Calculated properties

## ZrS₂O₆ in P3̄m1, on the lattice of ZrSe2O6
DD-RSH-CAM results
computed bandgap energy: 5.99 eV

## Ni₃Sb₂ in Ibam
HISS results
average DOS within approximately ±0.2 eV of the Fermi level: 0.302 states/eV per atom

## ordered Ga₀.₅Al₀.₅Se₀.₈₇₅S₀.₁₂₅ in P3m1, +1.5% biaxial strain in the (0001) plane
rVV10 results
me*: 0.13 m0

## Ga₅NP₄ in Imm2
LDA results
remark: doubtful: the gap is so narrow that the bands may be inverted
harmonic mean of the directional hole effective masses: 0.327 m0

## La₂RhIn₄Pb₂ in I4/mmm
MACE-MPA-0 (machine-learned potential) results
B0: 61 GPa

## KCu4As3 in P4/mmm
r2SCAN results
heat of formation: -0.16 eV/atom

## Mg₂Cu in Fm3̄m
CHGNet 0.3.0 (machine-learned potential) results
longitudinal wave speed cL in a polycrystal: 4.282 km s⁻¹
isotropic aggregate VS: 1.956 km s⁻¹
Debye temperature from elastic wave velocities: 240.8 K

## PtAuO₂ in P2/m, -1% uniaxial strain along [001]
TM results
average DOS within approximately ±0.2 eV of the Fermi level: 0.379 states/eV per atom